Relaxed structures from a DFT study of Al(CH3)3 adsorbed on Al-terminated RuAl(100) precovered with 13.0 F per nm²

They can include metastable forms and reference structures, such as a clean host or a free molecule. Learned potentials proposed many of the starting structures, and made any amorphous part.

A slab (Al49C3F14H9Ru36), relaxed in rev-vdW-DF2 with the first 48 atoms held:
111
Lattice="10.7907 0 0 -4.1503 9.9606 0 0 0 27.5" pbc="T T F"
Al 0 0 6
Al 4.15 0.83 6
Al 8.3 1.66 6
Al 1.66 2.49 6
Al 5.81 3.32 6
Al -0.83 4.15 6
Al 3.32 4.98 6
Al 7.471 5.81 6
Al 0.83 6.64 6
Al 4.98 7.471 6
Al -1.66 8.3 6
Al 2.49 9.131 6
Ru 2.075 0.415 7.496
Ru 6.225 1.245 7.496
Ru -0.415 2.075 7.496
Ru 3.735 2.905 7.496
Ru 7.886 3.735 7.496
Ru 1.245 4.565 7.496
Ru 5.395 5.395 7.496
Ru -1.245 6.225 7.496
Ru 2.905 7.056 7.496
Ru 7.055 7.886 7.496
Ru 0.415 8.716 7.496
Ru 4.565 9.546 7.496
Al 0 0 8.993
Al 4.15 0.83 8.993
Al 8.3 1.66 8.993
Al 1.66 2.49 8.993
Al 5.81 3.32 8.993
Al -0.83 4.15 8.993
Al 3.32 4.98 8.993
Al 7.471 5.81 8.993
Al 0.83 6.64 8.993
Al 4.98 7.471 8.993
Al -1.66 8.3 8.993
Al 2.49 9.131 8.993
Ru 2.075 0.415 10.489
Ru 6.225 1.245 10.489
Ru -0.415 2.075 10.489
Ru 3.735 2.905 10.489
Ru 7.886 3.735 10.489
Ru 1.245 4.565 10.489
Ru 5.395 5.395 10.489
Ru -1.245 6.225 10.489
Ru 2.905 7.056 10.489
Ru 7.055 7.886 10.489
Ru 0.415 8.716 10.489
Ru 4.565 9.546 10.489
Al -0.838 4.149 11.912
Al 2.489 9.139 11.914
Al 10.758 0.021 12.002
Al 4.144 0.839 11.974
Al 8.296 1.661 12.004
Al 1.678 2.487 11.969
Al 5.84 3.301 12.009
Al 3.292 4.999 12.011
Al 7.459 5.813 11.974
Al 0.833 6.639 11.993
Al 4.989 7.456 11.969
Al -1.626 8.278 12.006
Ru 2.072 0.414 13.463
Ru 6.219 1.16 13.508
Ru -0.404 2.174 13.48
Ru 3.741 2.905 13.483
Ru 7.965 3.773 13.504
Ru 1.146 4.526 13.491
Ru 5.396 5.392 13.485
Ru -1.24 6.123 13.489
Ru 2.904 7.159 13.493
Ru 7.055 7.889 13.462
Ru 0.51 8.751 13.488
Ru 4.478 9.497 13.484
Al 10.775 0.011 14.858
Al 5.826 3.314 14.88
Al 3.294 4.996 14.86
Al -1.641 8.288 14.855
Al 8.318 1.64 15.027
Al 4.063 0.861 15.069
Al 1.737 2.438 15.077
Al 7.412 5.878 15.066
Al 0.825 6.644 15.059
Al 5.061 7.421 15.077
Al -0.83 4.158 15.671
Al 2.491 9.13 15.672
F 5.147 0.177 16.349
F 2.89 1.637 16.291
F 9.011 2.724 16.342
F 0.661 3.158 16.339
F 6.25 6.667 16.291
F 3.985 8.133 16.344
F 7.588 0.599 16.365
F 8.451 5.138 16.355
F 0.112 5.579 16.376
F 1.541 7.711 16.373
F 10.636 0.102 16.532
F 3.205 5.013 16.547
F -1.516 8.204 16.532
F 5.879 3.317 16.653
H 4.686 5.738 18.498
Al 5.795 3.401 18.614
H 4.28 1.281 18.693
H 7.769 1.696 18.736
H 3.278 2.769 18.654
H 6.466 5.923 18.765
H 8.385 3.37 18.9
C 5.567 5.349 19.027
C 4.194 2.315 19.057
C 7.566 2.687 19.168
H 5.4 5.405 20.114
H 4.118 2.292 20.156
H 7.545 2.592 20.266

A slab (Al49C3F14H9Ru36), relaxed in rev-vdW-DF2 with the first 48 atoms held:
111
Lattice="10.7907 0 0 -4.1503 9.9606 0 0 0 27.5" pbc="T T F"
Al 0 0 6
Al 4.15 0.83 6
Al 8.3 1.66 6
Al 1.66 2.49 6
Al 5.81 3.32 6
Al -0.83 4.15 6
Al 3.32 4.98 6
Al 7.471 5.81 6
Al 0.83 6.64 6
Al 4.98 7.471 6
Al -1.66 8.3 6
Al 2.49 9.131 6
Ru 2.075 0.415 7.496
Ru 6.225 1.245 7.496
Ru -0.415 2.075 7.496
Ru 3.735 2.905 7.496
Ru 7.886 3.735 7.496
Ru 1.245 4.565 7.496
Ru 5.395 5.395 7.496
Ru -1.245 6.225 7.496
Ru 2.905 7.056 7.496
Ru 7.055 7.886 7.496
Ru 0.415 8.716 7.496
Ru 4.565 9.546 7.496
Al 0 0 8.993
Al 4.15 0.83 8.993
Al 8.3 1.66 8.993
Al 1.66 2.49 8.993
Al 5.81 3.32 8.993
Al -0.83 4.15 8.993
Al 3.32 4.98 8.993
Al 7.471 5.81 8.993
Al 0.83 6.64 8.993
Al 4.98 7.471 8.993
Al -1.66 8.3 8.993
Al 2.49 9.131 8.993
Ru 2.075 0.415 10.489
Ru 6.225 1.245 10.489
Ru -0.415 2.075 10.489
Ru 3.735 2.905 10.489
Ru 7.886 3.735 10.489
Ru 1.245 4.565 10.489
Ru 5.395 5.395 10.489
Ru -1.245 6.225 10.489
Ru 2.905 7.056 10.489
Ru 7.055 7.886 10.489
Ru 0.415 8.716 10.489
Ru 4.565 9.546 10.489
Al 4.151 0.834 11.912
Al 7.467 5.809 11.912
Al -1.655 8.297 11.939
Al 8.256 1.69 12.002
Al 1.665 2.436 11.992
Al 5.808 3.322 11.954
Al -0.878 4.14 11.993
Al 3.357 4.956 11.997
Al 0.787 6.669 12.005
Al 5.032 7.487 11.992
Al 2.481 9.179 11.993
Al -4.101 9.927 12.023
Ru 1.232 4.543 13.396
Ru 2.921 7.076 13.397
Ru 6.096 1.306 13.547
Ru -0.427 2.054 13.462
Ru 3.768 2.831 13.481
Ru 7.78 3.831 13.547
Ru 5.477 5.394 13.481
Ru -1.35 6.237 13.494
Ru 0.363 8.808 13.495
Ru 4.581 9.564 13.462
Ru 2.21 0.334 13.552
Ru 7.182 7.792 13.552
Al 8.266 1.683 14.819
Al 3.236 5.036 14.916
Al 0.92 6.58 14.915
Al -4.115 9.938 14.949
Al 1.599 2.502 14.972
Al -0.771 4.093 14.982
Al 4.946 7.522 14.973
Al 2.566 9.099 14.982
Al 5.61 3.453 15.321
Al -1.44 8.153 15.36
Al 4.166 0.819 15.643
Al 7.487 5.798 15.643
F 0.432 3.307 16.235
F 2.083 5.805 16.176
F 3.755 8.29 16.236
F 2.699 1.944 16.306
F 4.216 4.383 16.263
F -1.705 4.871 16.324
F 5.883 6.72 16.306
F -0.043 7.222 16.281
F 1.488 9.66 16.325
F 5.211 2.093 16.508
F 6.713 4.343 16.508
F -2.538 7.247 16.533
F -1.027 9.515 16.533
F 8.257 1.689 16.671
C 10.68 0.074 16.99
H -0.039 1.156 17.219
H 5.558 9.553 17.216
H -3.493 9.522 17.582
Al 8.893 1.265 18.323
H -0.402 3.378 18.517
H 3.371 9.034 18.52
C -1.088 2.817 19.165
C 3.624 9.883 19.168
H 6.826 0.39 19.482
H 8.904 3.511 19.478
H -0.539 2.526 20.074
H 4.106 9.489 20.077

A slab (Al49C3F14H9Ru36), relaxed in rev-vdW-DF2 with the first 48 atoms held:
111
Lattice="10.7907 0 0 -4.1503 9.9606 0 0 0 27.5" pbc="T T F"
Al 0 0 6
Al 4.15 0.83 6
Al 8.3 1.66 6
Al 1.66 2.49 6
Al 5.81 3.32 6
Al -0.83 4.15 6
Al 3.32 4.98 6
Al 7.471 5.81 6
Al 0.83 6.64 6
Al 4.98 7.471 6
Al -1.66 8.3 6
Al 2.49 9.131 6
Ru 2.075 0.415 7.496
Ru 6.225 1.245 7.496
Ru -0.415 2.075 7.496
Ru 3.735 2.905 7.496
Ru 7.886 3.735 7.496
Ru 1.245 4.565 7.496
Ru 5.395 5.395 7.496
Ru -1.245 6.225 7.496
Ru 2.905 7.056 7.496
Ru 7.055 7.886 7.496
Ru 0.415 8.716 7.496
Ru 4.565 9.546 7.496
Al 0 0 8.993
Al 4.15 0.83 8.993
Al 8.3 1.66 8.993
Al 1.66 2.49 8.993
Al 5.81 3.32 8.993
Al -0.83 4.15 8.993
Al 3.32 4.98 8.993
Al 7.471 5.81 8.993
Al 0.83 6.64 8.993
Al 4.98 7.471 8.993
Al -1.66 8.3 8.993
Al 2.49 9.131 8.993
Ru 2.075 0.415 10.489
Ru 6.225 1.245 10.489
Ru -0.415 2.075 10.489
Ru 3.735 2.905 10.489
Ru 7.886 3.735 10.489
Ru 1.245 4.565 10.489
Ru 5.395 5.395 10.489
Ru -1.245 6.225 10.489
Ru 2.905 7.056 10.489
Ru 7.055 7.886 10.489
Ru 0.415 8.716 10.489
Ru 4.565 9.546 10.489
Al 4.151 0.835 11.911
Al 7.466 5.808 11.911
Al -1.655 8.297 11.938
Al 8.256 1.69 12.002
Al 1.665 2.436 11.992
Al 5.808 3.322 11.955
Al -0.878 4.141 11.994
Al 3.357 4.956 11.997
Al 0.787 6.669 12.006
Al 5.032 7.487 11.992
Al 2.48 9.178 11.994
Al -4.1 9.927 12.023
Ru 1.233 4.543 13.397
Ru 2.921 7.075 13.397
Ru 6.096 1.305 13.547
Ru -0.427 2.054 13.462
Ru 3.767 2.831 13.48
Ru 7.781 3.832 13.547
Ru 5.476 5.394 13.48
Ru -1.352 6.239 13.496
Ru 0.361 8.809 13.496
Ru 4.581 9.565 13.462
Ru 2.212 0.333 13.552
Ru 7.184 7.791 13.552
Al 8.264 1.684 14.82
Al 3.237 5.036 14.916
Al 0.92 6.58 14.915
Al -4.113 9.936 14.948
Al 1.598 2.501 14.973
Al -0.77 4.093 14.982
Al 4.946 7.523 14.972
Al 2.565 9.097 14.982
Al 5.613 3.451 15.32
Al -1.438 8.152 15.364
Al 4.169 0.818 15.645
Al 7.489 5.797 15.644
F 0.431 3.305 16.236
F 2.084 5.805 16.176
F 3.756 8.292 16.235
F 2.702 1.946 16.304
F 4.219 4.381 16.262
F -1.703 4.872 16.326
F 5.883 6.718 16.303
F -0.042 7.221 16.283
F 1.487 9.658 16.325
F 5.214 2.092 16.507
F 6.715 4.342 16.507
F -2.538 7.248 16.535
F -1.027 9.515 16.535
F 8.262 1.687 16.671
C 10.678 0.074 16.989
H -0.04 1.156 17.214
H 5.555 9.554 17.212
H -3.497 9.52 17.584
Al 8.898 1.263 18.324
H -0.428 3.397 18.517
H 3.347 9.047 18.518
C -1.079 2.807 19.174
C 3.634 9.879 19.174
H 6.855 0.393 19.533
H 8.917 3.478 19.542
H -0.488 2.498 20.051
H 4.14 9.458 20.056

A slab (Al49C3F14H9Ru36), relaxed in rev-vdW-DF2 with the first 48 atoms held:
111
Lattice="10.7907 0 0 -4.1503 9.9606 0 0 0 27.5" pbc="T T F"
Al 0 0 6
Al 4.15 0.83 6
Al 8.3 1.66 6
Al 1.66 2.49 6
Al 5.81 3.32 6
Al -0.83 4.15 6
Al 3.32 4.98 6
Al 7.471 5.81 6
Al 0.83 6.64 6
Al 4.98 7.471 6
Al -1.66 8.3 6
Al 2.49 9.131 6
Ru 2.075 0.415 7.496
Ru 6.225 1.245 7.496
Ru -0.415 2.075 7.496
Ru 3.735 2.905 7.496
Ru 7.886 3.735 7.496
Ru 1.245 4.565 7.496
Ru 5.395 5.395 7.496
Ru -1.245 6.225 7.496
Ru 2.905 7.056 7.496
Ru 7.055 7.886 7.496
Ru 0.415 8.716 7.496
Ru 4.565 9.546 7.496
Al 0 0 8.993
Al 4.15 0.83 8.993
Al 8.3 1.66 8.993
Al 1.66 2.49 8.993
Al 5.81 3.32 8.993
Al -0.83 4.15 8.993
Al 3.32 4.98 8.993
Al 7.471 5.81 8.993
Al 0.83 6.64 8.993
Al 4.98 7.471 8.993
Al -1.66 8.3 8.993
Al 2.49 9.131 8.993
Ru 2.075 0.415 10.489
Ru 6.225 1.245 10.489
Ru -0.415 2.075 10.489
Ru 3.735 2.905 10.489
Ru 7.886 3.735 10.489
Ru 1.245 4.565 10.489
Ru 5.395 5.395 10.489
Ru -1.245 6.225 10.489
Ru 2.905 7.056 10.489
Ru 7.055 7.886 10.489
Ru 0.415 8.716 10.489
Ru 4.565 9.546 10.489
Al 3.317 4.971 11.897
Al 10.774 0.006 11.974
Al 4.096 0.862 12.021
Al 8.283 1.614 11.985
Al 1.648 2.442 11.983
Al 5.764 3.319 11.999
Al -0.806 4.151 11.976
Al 7.429 5.845 12.015
Al 0.892 6.649 11.995
Al 5.047 7.496 11.954
Al -1.655 8.332 11.971
Al 2.509 9.102 11.99
Ru 7.872 3.724 13.409
Ru -1.215 6.245 13.403
Ru 6.19 1.225 13.46
Ru -0.452 2.068 13.457
Ru 3.631 3.002 13.541
Ru 1.318 4.528 13.456
Ru 5.272 5.432 13.507
Ru 3.091 6.969 13.512
Ru 0.421 8.727 13.461
Ru 4.588 9.487 13.519
Ru 1.996 0.382 13.562
Ru 7.119 7.983 13.553
Al -0.892 4.201 14.936
Al 7.569 5.748 14.94
Al 0.917 6.633 14.937
Al 2.495 9.102 14.894
Al 4.136 0.855 14.964
Al 8.134 1.708 15.008
Al 5.829 3.292 14.994
Al -1.508 8.227 15.073
Al 1.44 2.55 15.248
Al 10.502 0.169 15.327
Al 5.328 7.4 15.381
Al 3.389 4.934 15.669
F -2.02 4.986 16.188
F -0.219 7.275 16.2
F 0.973 1.092 16.333
F 9.201 1.169 16.338
F 6.981 2.531 16.254
F 0.089 3.492 16.26
F 1.847 5.777 16.284
F 6.654 6.394 16.341
F 2.574 3.386 16.431
F 4.913 4.085 16.382
F 4.155 6.499 16.437
F 5.854 8.777 16.484
F 2.501 9.025 16.588
F -2.101 8.663 16.788
C 4.116 0.758 16.994
H 0.315 9.695 17.229
H 3.101 1.031 17.335
H 4.818 1.436 17.501
Al -1.454 9.161 18.415
H 0.734 7.806 18.689
H 1.248 1.292 18.957
H -0.691 6.841 19.103
C -0.246 7.847 19.185
H -3.787 9.747 19.222
C 1.351 0.265 19.334
H -0.083 8.052 20.254
H 1.569 0.321 20.412

A slab (Al49C3F14H9Ru36), relaxed in rev-vdW-DF2 with the first 48 atoms held:
111
Lattice="10.7907 0 0 -4.1503 9.9606 0 0 0 27.5" pbc="T T F"
Al 0 0 6
Al 4.15 0.83 6
Al 8.3 1.66 6
Al 1.66 2.49 6
Al 5.81 3.32 6
Al -0.83 4.15 6
Al 3.32 4.98 6
Al 7.471 5.81 6
Al 0.83 6.64 6
Al 4.98 7.471 6
Al -1.66 8.3 6
Al 2.49 9.131 6
Ru 2.075 0.415 7.496
Ru 6.225 1.245 7.496
Ru -0.415 2.075 7.496
Ru 3.735 2.905 7.496
Ru 7.886 3.735 7.496
Ru 1.245 4.565 7.496
Ru 5.395 5.395 7.496
Ru -1.245 6.225 7.496
Ru 2.905 7.056 7.496
Ru 7.055 7.886 7.496
Ru 0.415 8.716 7.496
Ru 4.565 9.546 7.496
Al 0 0 8.993
Al 4.15 0.83 8.993
Al 8.3 1.66 8.993
Al 1.66 2.49 8.993
Al 5.81 3.32 8.993
Al -0.83 4.15 8.993
Al 3.32 4.98 8.993
Al 7.471 5.81 8.993
Al 0.83 6.64 8.993
Al 4.98 7.471 8.993
Al -1.66 8.3 8.993
Al 2.49 9.131 8.993
Ru 2.075 0.415 10.489
Ru 6.225 1.245 10.489
Ru -0.415 2.075 10.489
Ru 3.735 2.905 10.489
Ru 7.886 3.735 10.489
Ru 1.245 4.565 10.489
Ru 5.395 5.395 10.489
Ru -1.245 6.225 10.489
Ru 2.905 7.056 10.489
Ru 7.055 7.886 10.489
Ru 0.415 8.716 10.489
Ru 4.565 9.546 10.489
Al -4.136 9.958 11.946
Al 4.149 0.87 11.996
Al 8.341 1.668 11.998
Al 1.682 2.483 11.961
Al 5.802 3.361 11.994
Al -0.825 4.106 11.994
Al 3.309 4.986 11.964
Al 7.426 5.803 11.997
Al 0.826 6.602 11.988
Al 4.965 7.469 11.954
Al -1.694 8.286 11.992
Al 2.525 9.153 11.99
Ru 6.245 1.281 13.445
Ru -1.269 6.192 13.44
Ru 0.418 8.711 13.411
Ru 2.067 0.415 13.466
Ru -0.306 2.006 13.528
Ru 3.708 2.979 13.527
Ru 7.886 3.736 13.521
Ru 1.277 4.497 13.497
Ru 5.296 5.454 13.531
Ru 2.898 7.063 13.455
Ru 6.968 7.91 13.501
Ru 4.655 9.524 13.499
Al 8.326 1.664 14.908
Al 5.825 3.339 14.919
Al -0.836 4.125 14.92
Al 7.453 5.809 14.908
Al 4.245 0.797 14.973
Al 0.708 6.657 14.993
Al -1.601 8.206 14.986
Al 2.434 9.229 14.985
Al 3.095 5.109 15.325
Al 1.877 2.367 15.36
Al 4.787 7.616 15.353
Al -3.948 9.825 15.368
F 5.394 0 16.209
F -0.427 7.462 16.223
F 0.605 1.408 16.336
F 3.186 1.359 16.316
F 1.817 6.123 16.294
F 4.386 6.058 16.295
F 3.349 8.416 16.297
F -2.517 9.01 16.305
F 2.503 3.741 16.425
F 5.809 8.721 16.425
F 8.3 1.419 16.575
F -0.58 4.194 16.579
F 7.34 6.028 16.575
F 5.76 3.304 16.683
H 8.5 3.01 18.498
H 6.348 0.733 18.625
Al 5.918 3.307 18.615
H 8.03 4.764 18.56
H 4.586 1.107 18.708
H 3.597 4.453 18.788
H 4.891 5.682 18.844
C 7.857 3.761 18.971
C 5.588 1.389 19.068
C 4.609 4.669 19.169
H 7.97 3.751 20.065
H 5.619 1.298 20.164
H 4.547 4.68 20.27

A slab (Al49C3F14H9Ru36), relaxed in rev-vdW-DF2 with the first 48 atoms held:
111
Lattice="10.7907 0 0 -4.1503 9.9606 0 0 0 27.5" pbc="T T F"
Al 0 0 6
Al 4.15 0.83 6
Al 8.3 1.66 6
Al 1.66 2.49 6
Al 5.81 3.32 6
Al -0.83 4.15 6
Al 3.32 4.98 6
Al 7.471 5.81 6
Al 0.83 6.64 6
Al 4.98 7.471 6
Al -1.66 8.3 6
Al 2.49 9.131 6
Ru 2.075 0.415 7.496
Ru 6.225 1.245 7.496
Ru -0.415 2.075 7.496
Ru 3.735 2.905 7.496
Ru 7.886 3.735 7.496
Ru 1.245 4.565 7.496
Ru 5.395 5.395 7.496
Ru -1.245 6.225 7.496
Ru 2.905 7.056 7.496
Ru 7.055 7.886 7.496
Ru 0.415 8.716 7.496
Ru 4.565 9.546 7.496
Al 0 0 8.993
Al 4.15 0.83 8.993
Al 8.3 1.66 8.993
Al 1.66 2.49 8.993
Al 5.81 3.32 8.993
Al -0.83 4.15 8.993
Al 3.32 4.98 8.993
Al 7.471 5.81 8.993
Al 0.83 6.64 8.993
Al 4.98 7.471 8.993
Al -1.66 8.3 8.993
Al 2.49 9.131 8.993
Ru 2.075 0.415 10.489
Ru 6.225 1.245 10.489
Ru -0.415 2.075 10.489
Ru 3.735 2.905 10.489
Ru 7.886 3.735 10.489
Ru 1.245 4.565 10.489
Ru 5.395 5.395 10.489
Ru -1.245 6.225 10.489
Ru 2.905 7.056 10.489
Ru 7.055 7.886 10.489
Ru 0.415 8.716 10.489
Ru 4.565 9.546 10.489
Al -0.83 4.149 11.904
Al 2.489 9.13 11.905
Al 10.759 0.019 12.01
Al 4.138 0.837 11.97
Al 8.3 1.661 11.996
Al 1.671 2.482 11.97
Al 5.842 3.302 12.01
Al 3.291 5.003 12.01
Al 7.456 5.819 11.972
Al 0.831 6.641 11.996
Al 4.994 7.46 11.972
Al -1.63 8.279 12.01
Ru 2.075 0.416 13.475
Ru 6.223 1.14 13.491
Ru -0.413 2.181 13.49
Ru 3.734 2.904 13.47
Ru 7.982 3.776 13.489
Ru 1.148 4.523 13.49
Ru 5.396 5.396 13.487
Ru -1.244 6.119 13.485
Ru 2.905 7.16 13.489
Ru 7.056 7.886 13.484
Ru 0.512 8.758 13.49
Ru 4.466 9.506 13.485
Al 10.77 0.013 14.857
Al 5.828 3.308 14.86
Al 3.302 4.992 14.859
Al -1.64 8.287 14.857
Al 4.071 0.885 15.088
Al 8.301 1.661 15.056
Al 1.741 2.438 15.088
Al 7.384 5.871 15.077
Al 0.83 6.641 15.056
Al 5.069 7.414 15.077
Al -0.825 4.148 15.689
Al 2.486 9.134 15.688
F 2.906 1.66 16.312
F 8.469 5.158 16.331
F 3.994 8.14 16.332
F 5.143 0.161 16.35
F 7.589 0.594 16.373
F 9.002 2.734 16.373
F 0.66 3.149 16.351
F 0.12 5.574 16.373
F 6.232 6.651 16.378
F 1.552 7.701 16.373
F 10.614 0.112 16.532
F 5.926 3.2 16.538
F 3.162 5.038 16.538
F -1.489 8.181 16.532
H 6.74 4.212 18.588
H 3.786 6.149 18.588
H -2.467 8.231 18.789
H 6.822 9.214 18.827
H 8.25 5.032 19.091
Al 6.259 6.7 19.105
H 3.935 7.86 19.096
C 7.167 4.961 19.27
C 4.303 6.839 19.271
C -3.449 8.352 19.266
H 7.021 4.592 20.3
H 4.024 6.554 20.301
H -3.303 8.532 20.345

A slab (Al48F14Ru36), relaxed in rev-vdW-DF2 with the first 48 atoms held:
98
Lattice="10.7907 0 0 -4.1503 9.9606 0 0 0 27.5" pbc="T T F"
Al 0 0 6
Al 4.15 0.83 6
Al 8.3 1.66 6
Al 1.66 2.49 6
Al 5.81 3.32 6
Al -0.83 4.15 6
Al 3.32 4.98 6
Al 7.471 5.81 6
Al 0.83 6.64 6
Al 4.98 7.471 6
Al -1.66 8.3 6
Al 2.49 9.131 6
Ru 2.075 0.415 7.496
Ru 6.225 1.245 7.496
Ru -0.415 2.075 7.496
Ru 3.735 2.905 7.496
Ru 7.886 3.735 7.496
Ru 1.245 4.565 7.496
Ru 5.395 5.395 7.496
Ru -1.245 6.225 7.496
Ru 2.905 7.056 7.496
Ru 7.055 7.886 7.496
Ru 0.415 8.716 7.496
Ru 4.565 9.546 7.496
Al 0 0 8.993
Al 4.15 0.83 8.993
Al 8.3 1.66 8.993
Al 1.66 2.49 8.993
Al 5.81 3.32 8.993
Al -0.83 4.15 8.993
Al 3.32 4.98 8.993
Al 7.471 5.81 8.993
Al 0.83 6.64 8.993
Al 4.98 7.471 8.993
Al -1.66 8.3 8.993
Al 2.49 9.131 8.993
Ru 2.075 0.415 10.489
Ru 6.225 1.245 10.489
Ru -0.415 2.075 10.489
Ru 3.735 2.905 10.489
Ru 7.886 3.735 10.489
Ru 1.245 4.565 10.489
Ru 5.395 5.395 10.489
Ru -1.245 6.225 10.489
Ru 2.905 7.056 10.489
Ru 7.055 7.886 10.489
Ru 0.415 8.716 10.489
Ru 4.565 9.546 10.489
Al 4.145 0.821 11.901
Al 5.8 3.327 11.934
Al 7.477 5.819 11.901
Al 8.247 1.696 12.014
Al 1.673 2.45 11.989
Al -0.876 4.138 11.983
Al 3.363 4.952 12.018
Al 0.798 6.662 12.001
Al 5.022 7.474 11.989
Al -1.659 8.3 11.971
Al 2.484 9.178 11.983
Al -4.106 9.931 11.98
Ru 1.226 4.541 13.41
Ru 2.92 7.083 13.41
Ru 6.067 1.321 13.543
Ru -0.431 2.073 13.453
Ru 3.794 2.797 13.505
Ru 7.755 3.852 13.543
Ru 5.518 5.382 13.505
Ru -1.319 6.211 13.478
Ru 0.399 8.789 13.478
Ru 4.561 9.561 13.453
Ru 2.218 0.378 13.55
Ru 7.145 7.769 13.55
Al -4.113 9.936 14.683
Al 8.263 1.685 14.868
Al 3.228 5.042 14.92
Al 0.917 6.582 14.921
Al 1.573 2.526 15.019
Al -0.798 4.08 15.012
Al 4.914 7.537 15.019
Al 2.567 9.128 15.012
Al -1.475 8.177 15.304
Al 5.591 3.466 15.397
Al 4.117 0.85 15.691
Al 7.439 5.832 15.69
F 0.384 3.315 16.248
F 2.063 5.818 16.18
F -0.083 7.249 16.243
F 3.728 8.331 16.248
F 2.671 1.972 16.345
F 4.193 4.398 16.283
F -1.741 4.944 16.29
F 5.847 6.736 16.345
F 1.406 9.666 16.29
F 5.183 2.1 16.537
F 6.696 4.369 16.537
F -2.578 7.305 16.495
F -1.095 9.53 16.495
F 8.278 1.675 16.555
